underdense amorphous InGaZnO4 of density 5.53 g/cm³, Zn atom (bonded to 4 O at 1.87 to 2.02 Å), pristine structure from quench run 1 by r2SCAN with semicore states (remark: such values missed their lab check; a learned potential made the glass) -> ⁶⁷Zn quadrupole coupling constant (C_Q) -19.6 MHz